DFT results

| Crystal | Symmetry | System | Functional | Remark | Surface formation energy [J/m^2] |
|---|---|---|---|---|---|
| HfSiC2(10-10) | P63mc | t_film = 5.8 Å | PBE | - | 1.49 |
| Zn2SSe | P3m1 | (11-20) surface, 5.8 Å film | LDA | - | 0.61 |
| B2 ZnCu(110) | - | t_film = 10.3 Å | PET-OMat-S (machine-learned potential) | - | 1.12 |
| MoW2Si6(001) | Immm | t_film = 4.8 Å | LDA | doubtful: it includes the strain energy of another functional's geometry | 3.12 |
| monoclinic HfO2(001) | - | t_film = 5.2 Å | PBE | doubtful: it includes the strain energy of another functional's geometry | 1.33 |
| TiZrN2(11-20) | R-3m | t_film = 7.8 Å | optB88-vdW | doubtful: it includes the strain energy of another functional's geometry | 2.98 |
| GeSi3C3Sn(11-20) | P3m1 | t_film = 5.1 Å | PBE | - | 1.02 |
| B2 TiCo(110) | Pm-3m | t_film = 4.2 Å | EAM (force field) | - | 1.72 |
| Si2N2O(010) | Cmc21 | t_film = 11.1 Å | PBE | - | 2.02 |
| θ-Al2Cu | I4/mcm | (100) surface, 8.9 Å film | PW91 | doubtful: it includes the strain energy of another functional's geometry | 1.36 |
| beta-AlGaO3(100) | C2/m | t_film = 17.7 Å | PBEsol | doubtful: it includes the strain energy of another functional's geometry | 0.98 |
| AgCo(11-20) | R-3m | t_film = 6.8 Å | PBE | - | 1.05 |